Relaxed structures from a DFT study of interstitial C near the interface of amorphous HfO2 on amorphous In3GaZn2O8

They can include metastable forms and reference structures, such as a clean host or a free molecule. Learned potentials proposed many of the starting structures, and made any amorphous part.

A periodic cell (CGa10Hf40In30O160Zn20, charge +3, net moment 1 μB), relaxed in r2SCAN:
261
Lattice="11 0 0 0 11 0 0 0 26.6804" pbc="T T T"
O 7.912 0.927 0.002
O 4.247 5.508 0.226
C 7.215 7.22 0.184
In 1.872 9.225 0.213
O 5.199 10.79 0.433
O 3.613 8.159 0.675
Ga 0.869 4.08 0.75
O 10.459 5.359 0.829
In 9.604 1.88 0.955
Zn 5.168 1.708 1.082
O 0.656 7.63 1.061
O 7.019 5.143 1.459
O 7.399 9.624 1.495
In 9.789 9.488 1.802
O 0.585 2.619 1.922
O 9.11 7.432 1.931
O 0.829 10.114 1.851
O 1.978 4.993 2.004
In 3.761 6.371 2.037
In 4.797 9.467 2.028
In 1.845 0.943 2.092
O 3.616 2.103 2.347
In 8.912 5.224 2.321
Zn 7.261 7.872 2.444
Zn 7.3 0.317 2.507
O 9.299 0.402 2.49
Ga 0.875 6.429 2.49
O 6.41 2.136 2.586
Zn 6.008 4.001 2.579
O 9.143 3.161 2.745
O 5.355 7.574 2.834
O 3.154 10.412 2.972
Zn 3.075 3.711 3.319
O 2.283 7.322 3.275
O 4.635 4.951 3.478
O 5.798 10.598 3.591
O 10.634 5.789 3.666
Zn 4.347 0.885 3.816
In 1.651 9.198 3.807
O 10.437 9.104 3.921
Zn 7.831 2.425 4.017
In 0.031 3.397 3.979
O 0.775 1.23 4.209
O 7.977 5.627 4.226
O 7.409 8.151 4.485
In 10.019 0.114 4.58
In 9.404 7.329 4.635
In 5.717 6.513 4.706
O 1.92 3.82 4.836
O 8.047 0.642 4.921
In 6.699 9.862 5.376
O 3.581 1.324 5.46
O 9.808 3.595 5.618
O 7.078 3.083 5.683
Ga 8.126 4.641 5.846
O 3.873 6.846 5.771
O 1.914 9.123 5.854
In 1.62 1.3 6.218
In 2.634 5.19 6.263
O 6.392 5.527 6.352
O 4.806 9.637 6.367
O 10.779 0.083 6.531
O 9.875 8 6.521
Ga 3.43 8.393 6.663
Ga 4.303 0.366 6.887
Zn 5.532 3.535 6.899
In 7.665 1.4 6.987
Zn 0.346 9.186 6.997
O 7.545 10.31 7.199
O 5.61 1.521 7.405
O 8.878 5.343 7.397
O 1.009 5.566 7.43
O 3.867 4.183 7.523
In 10.584 3.995 7.679
O 2.75 0.309 7.829
O 0.909 2.326 7.917
Ga 9.153 7.089 7.92
O 9.123 2.319 8.074
Zn 6.446 6.03 8.186
O 2.985 8.074 8.448
In 10.377 0.591 8.58
O 7.552 7.58 8.711
O 6.383 4.049 8.768
O 0.548 9.752 8.873
Zn 1.419 6.7 8.985
In 7.065 9.681 9.115
O 10.415 7.04 9.258
Zn 5.442 1.314 9.438
Zn 2.116 2.064 9.409
In 2.658 9.933 9.493
In 4.368 4.445 9.591
O 4.976 10.388 9.567
O 7.319 1.174 9.675
O 9.1 10.046 9.723
In 8.047 3.347 9.761
O 10.051 4.264 9.791
O 5.346 6.388 9.782
O 4.012 2.44 9.895
O 2.675 5.647 10.181
Ga 10.533 8.798 10.274
O 10.464 1.242 10.521
O 2.3 0.534 10.741
In 3.752 7.351 10.713
Ga 9.793 5.934 10.772
O 1.304 7.933 10.75
In 6.995 7.072 11.087
In 8.572 0.578 11.25
O 1.659 3.031 11.182
O 8.002 5.274 11.152
O 6.624 9.1 11.154
O 9.168 7.685 11.313
In 10.62 3.073 11.618
O 3.511 9.189 11.552
Ga 5.133 10.147 11.557
O 8.502 2.705 11.771
Zn 0.771 0.406 11.879
In 3.562 1.964 11.955
O 4.047 4.108 12.063
In 2.037 4.872 12.079
O 10.817 9.711 12.075
O 5.434 0.914 12.203
O 10.857 5.273 12.174
O 5.227 6.843 12.457
In 1.333 8.35 12.804
Zn 8.088 4.25 12.899
O 8.052 10.704 13.024
In 9.11 8.812 13.093
O 10.797 1.538 13.163
Ga 4.973 5.174 13.2
O 2.319 6.532 13.4
O 2.588 1.032 13.578
O 6.397 4.17 13.726
O 5.178 9.891 13.663
O 1.208 3.94 13.93
O 7.642 7.625 13.904
O 10.653 7.559 13.926
Zn 5.796 8.06 13.937
Hf 6.348 0.449 14.177
Zn 3.362 10.401 14.344
O 9.201 4.679 14.423
Hf 0.015 5.636 14.374
Zn 9.742 0.799 14.678
Hf 1.162 2.081 14.696
O 2.211 8.813 14.712
O 5.186 1.976 15.034
O 4.327 5.334 14.964
Hf 3.097 6.969 15.34
O 0.45 0.028 15.393
O 8.051 0.458 15.382
Zn 8.272 6.725 15.447
O 4.844 8.018 15.639
O 10.395 2.513 15.678
Hf 5.818 3.917 15.683
O 1.481 5.869 15.917
O 5.822 10.835 16.177
O 2.429 2.457 16.252
O 6.988 5.451 16.328
O 9.975 5.998 16.298
O 3.097 10.789 16.303
O 7.478 2.834 16.36
Hf 9.219 3.941 16.459
Hf 1.337 9.791 16.612
Hf 4.33 1.29 16.818
O 7.591 8.023 16.912
Hf 5.767 8.995 17.144
Hf 7.757 0.966 17.301
O 4.721 3.421 17.301
O 2.487 7.856 17.311
O 10.786 8.355 17.293
Hf 0.594 6.484 17.641
O 9.47 10.743 17.633
O 0.032 4.109 17.693
Hf 1.925 3.341 17.942
Hf 9.005 8.869 18.201
O 5.943 1.31 18.335
O 9.184 2.093 18.317
O 8.506 4.659 18.331
Hf 6.95 6.067 18.257
O 5.241 7.434 18.364
O 7.2 10.052 18.49
O 1.28 10.646 18.484
O 4.449 9.921 18.575
O 3.355 1.948 18.679
O 2.128 5.22 18.716
O 0.873 2.081 19.133
Hf 10.447 0.58 19.237
Hf 3.478 8.162 19.22
O 5.841 4.92 19.302
Hf 5.245 3.045 19.383
O 8.207 7.289 19.36
Hf 9.927 3.698 19.49
O 10.601 5.939 19.465
O 1.376 7.754 19.696
Hf 2.506 0.639 20.007
O 9.968 9.422 19.953
Hf 5.918 10.679 20.044
O 6.854 2.661 20.522
Hf 1.433 5.811 20.59
O 3.514 6.664 20.613
O 4.557 1.045 20.724
O 2.724 9.671 20.722
O 9.805 1.963 20.759
Hf 9.228 6.568 20.91
O 0.622 0.176 20.992
O 0.517 3.981 20.969
O 8.847 4.663 21.028
O 5.177 9.082 21.037
O 4.189 3.672 21.058
Hf 0.66 9.105 21.154
O 7.382 10.751 21.389
O 2.31 1.874 21.678
O 10.988 7.023 21.86
Hf 0.359 2.157 22.036
Hf 4.259 5.454 22.044
Hf 7.434 3.612 22.079
O 7.999 7.665 22.103
O 6.278 5.332 22.163
O 2.159 5.679 22.498
Hf 3.874 9.107 22.548
Hf 4.133 2.132 22.568
Hf 8.142 9.595 22.72
O 1.897 8.565 22.82
O 10.156 9.442 22.823
O 4.098 0.01 23.11
O 6.141 2.478 23.297
O 4.76 7.27 23.289
O 8.813 2.631 23.375
O 3.946 4.069 23.526
O 8.369 5.286 23.63
Hf 6.931 6.661 23.61
O 0.621 0.656 23.745
Hf 1.179 6.899 23.729
O 0.438 3.233 23.793
O 7.16 8.698 24.315
O 8.576 10.938 24.365
O 3.286 1.901 24.58
Hf 9.726 4.097 24.58
Hf 7.439 1.808 24.741
Hf 10.498 10.267 24.706
O 10.647 6.022 24.846
O 6.121 0.234 24.866
O 3.808 9.126 24.869
O 5.742 5.658 25
O 2.607 6.344 25.022
Hf 4.136 0.083 25.205
Hf 1.19 1.861 25.287
O 0.578 8.514 25.278
Hf 3.924 4.004 25.496
Hf 4.291 7.17 25.498
O 8.151 3.461 25.746
O 8.036 6.7 26.073
Hf 7.296 10.061 26.108
O 10.854 0.565 26.241
O 5.426 2.856 26.208
O 10.662 3.095 26.195
O 2.183 3.471 26.284
O 9.307 9.152 26.314
Zn 6.66 4.519 26.367
O 2.448 0.285 26.474
Hf 10.204 7.181 26.461
O 6.19 7.874 26.57

A periodic cell (CGa10Hf40In30O160Zn20, charge +4), relaxed in r2SCAN:
261
Lattice="11 0 0 0 11 0 0 0 26.6804" pbc="T T T"
O 5.921 8.344 0.039
In 1.622 9.356 0.221
O 5.153 0.01 0.424
O 3.387 8.287 0.613
Ga 0.921 4.193 0.698
Zn 6.018 1.766 0.77
In 9.486 1.87 0.768
O 10.592 5.503 0.927
O 4.583 5.184 0.95
O 0.203 7.965 1.171
O 6.707 4.827 1.484
O 8.689 7.152 1.487
O 7.5 9.681 1.532
Zn 6.933 7.748 1.643
In 9.68 9.538 1.709
C 5.484 4.924 1.834
O 1.999 5.3 1.901
In 4.811 9.564 1.861
O 0.735 10.385 1.874
In 2.062 1.053 1.959
O 1.044 2.865 2.075
In 3.447 6.778 2.072
In 8.837 5.255 2.334
O 9.345 3.269 2.419
Ga 0.591 6.544 2.389
O 9.286 0.524 2.466
O 6.678 2.092 2.54
Zn 7.289 0.216 2.728
O 5.274 7.561 2.749
O 3.79 2.212 2.818
O 3.109 10.405 2.865
Zn 2.731 3.794 3.053
O 5.109 4.81 3.075
O 1.94 7.472 3.303
O 5.674 10.504 3.631
O 10.446 5.911 3.676
In 1.42 9.389 3.7
Zn 8.137 2.475 3.828
Zn 5.416 2.844 3.799
O 10.197 9.126 3.818
In 0.015 3.373 3.981
Zn 4.11 0.556 4.081
O 7.805 5.669 4.152
O 0.694 1.289 4.325
In 9.934 0.142 4.553
O 1.831 4.136 4.703
In 5.806 6.672 4.687
In 9.253 7.378 4.688
O 7.303 8.148 4.746
O 7.935 0.635 4.859
O 9.321 3.319 5.207
O 6.632 3.081 5.374
In 6.605 9.89 5.451
O 3.807 6.923 5.552
O 3.507 1.292 5.666
Ga 7.901 4.602 5.717
O 1.829 9.417 5.735
In 1.516 1.036 6.311
In 2.558 5.303 6.257
O 6.282 5.514 6.339
O 4.721 9.677 6.429
O 10.597 0.005 6.538
O 9.888 7.948 6.548
Ga 3.296 8.467 6.482
In 7.566 1.479 6.84
Zn 5.391 3.537 6.973
Zn 0.317 9.147 7.022
Ga 4.257 0.356 7.133
O 8.938 5.259 7.139
O 7.494 10.407 7.232
O 5.574 1.577 7.474
O 3.786 4.332 7.55
O 0.934 5.5 7.467
In 10.554 3.947 7.786
O 0.803 2.238 7.919
Ga 9.135 6.962 7.882
O 2.663 0.249 7.996
O 9.01 2.366 7.968
Zn 6.272 6.054 8.186
O 2.686 8.072 8.169
In 10.173 0.549 8.566
O 7.523 7.495 8.66
O 6.31 4.098 8.776
O 0.41 9.76 8.876
Zn 1.406 6.696 8.997
In 7.001 9.618 9.085
O 10.355 6.968 9.27
Zn 2.066 1.901 9.395
Zn 5.45 1.325 9.543
O 4.989 10.392 9.517
In 4.268 4.454 9.631
In 2.522 9.729 9.57
O 7.317 1.267 9.731
In 7.956 3.345 9.801
O 9.963 4.226 9.806
O 5.234 6.422 9.845
O 8.986 10.024 9.751
O 3.953 2.422 9.873
O 2.599 5.665 10.248
Ga 10.437 8.78 10.264
O 10.383 1.216 10.5
O 1.27 8.036 10.702
O 2.274 0.43 10.778
Ga 9.752 5.902 10.8
In 6.966 7.037 11.037
O 6.596 9.058 11.137
O 1.622 2.962 11.183
O 7.961 5.238 11.177
In 3.741 7.167 11.174
In 8.501 0.564 11.289
O 9.121 7.652 11.33
O 3.519 9.149 11.533
Ga 5.123 10.113 11.546
In 10.579 3.025 11.626
Zn 0.705 0.373 11.841
O 8.484 2.687 11.822
In 3.526 1.901 11.938
O 4.045 4.087 12.058
In 2 4.788 12.116
O 10.746 9.691 12.086
O 5.413 0.876 12.185
O 10.835 5.229 12.178
O 5.379 6.767 12.575
In 1.306 8.364 12.8
Zn 8.054 4.215 12.935
O 8.002 10.658 13.038
In 9.094 8.782 13.119
O 10.826 1.504 13.172
O 2.58 6.616 13.178
Ga 4.974 5.09 13.261
O 2.643 1.019 13.628
O 5.174 9.844 13.655
O 6.392 4.103 13.803
O 10.688 7.504 13.878
O 1.225 3.947 13.962
Zn 5.85 8.051 14.044
O 7.697 7.68 14.089
Hf 6.354 0.392 14.217
O 9.189 4.616 14.439
Hf 10.965 5.598 14.39
Zn 3.378 10.365 14.379
Zn 9.791 0.756 14.702
Hf 1.2 2.05 14.708
O 2.216 8.782 14.698
O 4.319 5.301 15
O 5.224 1.939 15.094
Hf 3.155 6.992 15.333
O 0.514 0.001 15.406
O 8.095 0.415 15.393
Zn 8.278 6.72 15.593
O 10.439 2.455 15.69
O 4.884 8 15.736
Hf 5.844 3.913 15.768
O 1.494 5.939 15.839
O 2.488 2.402 16.25
O 5.843 10.732 16.173
O 10.001 5.96 16.284
O 7.506 2.806 16.381
O 6.98 5.436 16.431
O 3.147 10.689 16.365
Hf 9.253 3.883 16.45
Hf 1.337 9.758 16.668
Hf 4.351 1.22 16.81
O 7.657 7.937 17.096
Hf 7.851 0.926 17.306
O 2.519 7.822 17.314
Hf 5.859 8.955 17.28
O 4.694 3.472 17.383
O 10.83 8.282 17.352
O 0.157 4.134 17.624
Hf 0.625 6.396 17.651
O 9.571 10.686 17.67
Hf 2.028 3.316 17.943
O 5.964 1.292 18.259
O 9.25 2.066 18.311
O 8.653 4.647 18.266
Hf 9.092 8.816 18.34
Hf 7.09 6.012 18.402
O 5.303 7.31 18.415
O 7.293 10.081 18.51
O 1.376 10.629 18.517
O 3.392 1.875 18.671
O 2.203 5.209 18.744
O 4.631 9.803 18.771
O 0.896 2.111 19.115
Hf 3.506 8.087 19.163
Hf 10.505 0.535 19.295
Hf 5.237 2.987 19.377
Hf 10.089 3.683 19.452
O 6.14 4.751 19.544
O 8.347 7.202 19.527
O 10.695 5.892 19.554
O 1.474 7.736 19.789
Hf 2.6 0.58 20.05
O 10.152 9.405 19.96
Hf 6.248 10.999 20.128
O 6.832 2.208 20.438
O 3.69 6.68 20.615
O 4.571 1.071 20.735
Hf 1.542 5.796 20.656
O 9.891 1.967 20.76
O 8.784 4.518 20.808
O 2.955 9.618 20.775
O 0.744 0.137 21.031
O 0.561 4.006 21.049
O 4.29 3.723 21.065
O 7.99 10.853 21.067
Hf 9.334 6.399 21.173
Hf 0.732 9.047 21.254
O 2.339 1.949 21.612
O 5.835 9.628 21.691
Hf 7.452 3.441 21.844
Hf 0.409 2.142 22.047
O 0.153 6.981 21.965
Hf 4.458 5.532 22.072
O 7.996 7.644 22.131
O 6.45 5.176 22.448
Hf 4.121 2.201 22.563
O 2.364 5.688 22.554
Hf 4.017 9.263 22.581
Hf 7.919 9.617 22.565
O 10.066 9.405 22.765
O 2.016 8.569 22.892
O 3.945 0.173 23.142
O 6.158 2.333 23.129
O 8.951 5.502 23.13
O 8.757 2.753 23.275
O 4.825 7.359 23.26
O 4.093 4.115 23.524
O 0.632 0.68 23.739
O 0.411 3.244 23.81
Hf 7.279 6.587 23.764
Hf 1.46 6.875 23.865
O 8.496 10.956 24.196
O 7.102 8.59 24.368
Hf 9.757 4.24 24.514
Hf 7.434 1.772 24.61
O 3.284 2.058 24.611
Hf 10.415 10.259 24.563
O 6.086 0.186 24.794
O 3.842 9.299 24.784
O 10.982 5.944 24.933
Hf 4.12 0.258 25.226
O 5.702 5.783 25.168
O 2.958 6.291 25.242
O 0.547 8.546 25.24
Hf 1.167 1.934 25.287
Hf 4.008 4.146 25.446
Hf 4.564 7.52 25.391
O 8.38 6.127 25.526
O 8.275 3.381 25.681
O 5.578 2.988 26.01
Hf 7.188 9.905 26.045
O 10.751 0.607 26.155
Zn 6.965 4.693 26.168
O 9.201 9.156 26.182
O 10.748 3.171 26.266
O 2.276 3.573 26.291
Hf 9.984 7.13 26.322
O 2.393 0.398 26.502
O 7.762 0.959 26.597

A periodic cell (CGa10Hf40In30O160Zn20, charge +4), relaxed in r2SCAN:
261
Lattice="11 0 0 0 11 0 0 0 26.6804" pbc="T T T"
O 5.842 8.44 0.093
In 1.571 9.322 0.188
O 5.015 0.144 0.491
In 9.389 1.949 0.689
Ga 0.862 4.225 0.724
O 3.309 8.276 0.659
O 4.435 5.422 0.83
O 10.544 5.539 0.953
Zn 5.332 2.006 1.104
O 0.078 8.012 1.173
O 6.506 4.867 1.432
O 8.536 7.066 1.382
O 7.568 9.682 1.512
C 5.284 5.018 1.704
Zn 6.876 7.821 1.728
In 9.694 9.677 1.682
In 2.026 1.059 1.81
In 4.713 9.593 1.829
O 0.715 10.415 1.824
O 1.903 5.343 1.958
O 1.004 2.872 2.068
In 3.333 6.838 2.208
O 9.326 3.327 2.332
In 8.711 5.267 2.346
O 3.751 2.184 2.396
Ga 0.467 6.591 2.39
Zn 7.196 0.336 2.462
O 9.221 0.652 2.5
O 6.59 2.219 2.636
O 5.202 7.603 2.805
O 4.821 4.802 2.919
O 3.094 10.489 2.875
Zn 2.8 3.771 2.968
O 1.772 7.541 3.348
O 5.706 10.573 3.518
Zn 8.31 2.326 3.723
O 10.241 6.039 3.684
In 1.436 9.52 3.711
O 10.228 9.26 3.818
Zn 4.24 0.85 3.852
In 0.071 3.322 3.949
Zn 6.109 3.579 3.895
O 7.391 5.233 4.022
O 0.704 1.242 4.329
O 7.402 8.135 4.533
In 9.912 0.189 4.632
O 1.906 4.081 4.647
In 5.814 6.735 4.708
In 9.383 7.58 4.761
O 7.928 0.683 4.925
O 9.363 3.326 5.115
In 6.646 9.901 5.302
O 3.545 1.274 5.541
O 3.784 6.877 5.479
O 6.718 3.155 5.715
O 1.851 9.414 5.745
Ga 7.954 4.617 5.79
In 2.597 5.237 6.229
In 1.575 1.022 6.289
O 4.768 9.59 6.305
O 6.5 5.806 6.384
Ga 3.309 8.425 6.434
O 10.649 0 6.577
O 9.913 8.025 6.653
In 7.583 1.413 6.943
Ga 4.281 0.281 6.953
Zn 5.362 3.402 7.109
O 9.079 5.27 7.109
Zn 0.417 9.156 7.09
O 7.459 10.303 7.171
O 5.559 1.458 7.49
O 1.003 5.474 7.461
O 3.877 4.416 7.576
In 10.627 3.931 7.817
O 2.748 0.215 7.93
O 0.886 2.23 7.913
Ga 9.167 6.946 7.926
O 9.075 2.358 7.973
O 2.718 8.061 8.137
Zn 6.24 6.072 8.227
In 10.252 0.55 8.585
O 7.578 7.452 8.747
O 6.338 4.097 8.804
O 0.497 9.775 8.928
Zn 1.468 6.678 8.993
In 7.041 9.567 9.069
O 10.425 6.951 9.282
Zn 2.125 1.898 9.394
Zn 5.432 1.222 9.529
In 2.632 9.726 9.559
O 5.004 10.296 9.561
O 7.327 1.236 9.666
In 4.313 4.449 9.693
O 9.033 10.01 9.716
In 7.988 3.331 9.8
O 9.995 4.218 9.816
O 4.001 2.409 9.871
O 5.254 6.43 9.886
O 2.627 5.639 10.263
Ga 10.502 8.772 10.273
O 10.406 1.208 10.515
O 1.35 8.014 10.71
O 2.322 0.425 10.755
Ga 9.792 5.896 10.813
In 7.006 7.034 11.07
O 1.65 2.941 11.19
O 8.001 5.234 11.191
In 3.738 7.163 11.203
O 6.681 9.065 11.164
In 8.504 0.538 11.254
O 9.182 7.649 11.333
In 10.599 3.01 11.641
O 3.555 9.146 11.59
Ga 5.177 10.076 11.582
Zn 0.751 0.368 11.83
O 8.489 2.662 11.802
In 3.566 1.879 11.943
O 4.078 4.074 12.06
In 2.025 4.762 12.132
O 10.796 9.682 12.076
O 5.458 0.86 12.179
O 10.865 5.209 12.186
O 5.399 6.766 12.59
In 1.341 8.358 12.808
Zn 8.071 4.194 12.93
O 8.061 10.675 13.041
In 9.129 8.785 13.116
O 10.854 1.49 13.167
O 2.599 6.594 13.191
Ga 4.999 5.086 13.267
O 2.663 0.997 13.621
O 5.223 9.84 13.677
O 6.41 4.083 13.798
O 10.716 7.497 13.877
O 1.244 3.929 13.973
O 7.729 7.662 14.064
Zn 5.882 8.038 14.066
Hf 6.385 0.399 14.228
O 9.215 4.589 14.427
Hf 10.985 5.589 14.391
Zn 3.41 10.351 14.387
Zn 9.803 0.734 14.685
Hf 1.214 2.026 14.712
O 2.245 8.77 14.703
O 4.334 5.289 15.001
O 5.226 1.929 15.086
Hf 3.171 6.98 15.344
O 8.113 0.394 15.396
O 0.528 10.98 15.396
Zn 8.29 6.717 15.587
O 10.451 2.43 15.688
O 4.897 7.997 15.739
Hf 5.854 3.899 15.765
O 1.505 5.929 15.845
O 5.865 10.746 16.19
O 2.493 2.389 16.256
O 10.007 5.95 16.273
O 7.513 2.788 16.365
Hf 9.262 3.864 16.437
O 6.982 5.434 16.41
O 3.163 10.682 16.369
Hf 1.351 9.746 16.672
Hf 4.359 1.222 16.819
O 7.654 7.937 17.081
Hf 7.848 0.909 17.307
O 2.526 7.821 17.317
O 10.832 8.274 17.345
Hf 5.859 8.958 17.289
O 4.706 3.448 17.374
O 0.147 4.121 17.619
Hf 0.621 6.386 17.651
O 9.57 10.679 17.663
Hf 2.015 3.304 17.946
O 8.645 4.639 18.243
O 5.971 1.291 18.279
O 9.24 2.055 18.311
Hf 9.091 8.809 18.331
Hf 7.086 6.007 18.383
O 5.3 7.316 18.417
O 7.293 10.072 18.513
O 1.377 10.621 18.514
O 3.39 1.875 18.678
O 2.189 5.198 18.741
O 4.635 9.808 18.785
O 0.887 2.099 19.116
Hf 3.5 8.089 19.172
Hf 10.498 0.527 19.294
Hf 5.232 2.99 19.388
Hf 10.065 3.674 19.447
O 6.115 4.756 19.507
O 10.677 5.885 19.543
O 8.336 7.197 19.514
O 1.46 7.729 19.781
O 10.142 9.406 19.949
Hf 2.594 0.578 20.056
Hf 6.229 10.994 20.132
O 6.809 2.215 20.482
O 3.671 6.67 20.607
O 4.557 1.065 20.749
Hf 1.522 5.791 20.651
O 9.874 1.958 20.759
O 8.742 4.5 20.783
O 2.946 9.611 20.777
O 0.736 0.13 21.026
O 0.536 4.006 21.037
O 4.274 3.726 21.066
O 7.973 10.835 21.062
Hf 9.308 6.38 21.161
Hf 0.714 9.044 21.246
O 2.323 1.951 21.613
O 5.816 9.624 21.705
Hf 7.447 3.434 21.891
Hf 0.391 2.145 22.042
O 0.124 6.976 21.956
Hf 4.425 5.539 22.081
O 7.975 7.625 22.122
O 6.415 5.166 22.44
Hf 4.104 2.207 22.572
O 2.33 5.694 22.55
Hf 3.991 9.263 22.6
Hf 7.885 9.595 22.552
O 10.047 9.398 22.749
O 1.989 8.573 22.887
O 8.913 5.46 23.094
O 3.922 0.177 23.152
O 6.129 2.337 23.19
O 8.735 2.725 23.315
O 4.787 7.364 23.268
O 4.058 4.118 23.519
O 0.592 0.694 23.715
O 0.374 3.266 23.794
Hf 7.244 6.565 23.757
Hf 1.407 6.883 23.855
O 8.459 10.924 24.169
O 7.08 8.552 24.381
Hf 9.702 4.245 24.528
Hf 10.393 10.258 24.538
Hf 7.415 1.709 24.648
O 3.235 2.073 24.613
O 6.048 0.15 24.823
O 3.811 9.296 24.807
O 10.932 5.955 24.935
O 5.685 5.81 25.144
Hf 4.082 0.27 25.234
O 2.913 6.305 25.221
O 0.524 8.549 25.21
Hf 1.111 1.957 25.261
Hf 3.898 4.198 25.438
Hf 4.535 7.517 25.426
O 8.356 6.035 25.483
O 8.218 3.334 25.722
Hf 7.201 9.893 26.039
O 10.677 0.65 26.122
Zn 6.875 4.634 26.148
O 9.19 9.146 26.138
O 5.411 3.079 26.16
O 10.71 3.224 26.246
O 2.212 3.579 26.318
Hf 9.893 7.118 26.324
O 2.3 0.362 26.413
O 7.757 0.88 26.593
